DFT results

amorphous Ga-Zn oxide (Ga:Zn = 1:1), hydroxyl's O at interstitial H (charge +1)
functional: LAK ΔSCF on r²SCAN geometries
remark: a learned potential made the glass; some sites include a lasting rearrangement of the glass
1-standard-deviation spread of the O 1s XPS chemical shift over 7 sites: 0.42 eV

amorphous 1:2:1 indium-gallium-zinc oxide, hydroxyl's O at interstitial H (charge +1)
functional: LAK ΔSCF on r²SCAN geometries
remark: a learned potential made the glass; some sites include a lasting rearrangement of the glass
1-standard-deviation spread of the O 1s XPS chemical shift over 15 sites: 0.45 eV

amorphous InGaZnO4 of low density (4.75 g/cm³), O atom (of those within 4 Å) whose 1s level changes most at an O vacancy holding one H (charge +1)
functional: HSE06 ΔSCF on r²SCAN geometries
remark: not checked against measurements; a learned potential made the glass; some sites include a lasting rearrangement of the glass
1-standard-deviation spread of the O 1s XPS chemical shift over 23 sites: 0.37 eV

In-Ga-O in the amorphous phase (In:Ga at. ratio 1:1), hydroxyl's O at an O vacancy holding two H (charge +2)
functional: LAK ΔSCF on r²SCAN geometries
remark: a learned potential made the glass; some sites aren't minima in HSE06
1-standard-deviation spread of the O 1s XPS chemical shift over 4 sites: 0.11 eV